Compound & Method & Remark & Work function change at 1/4 ML [eV] \\
\hline
atomic oxygen on a Hf monolayer on Nb/Hf(0001) & HSE06 (free layers: 2, k points: 12, layers: 4) & may be unconverged & -0.24 \\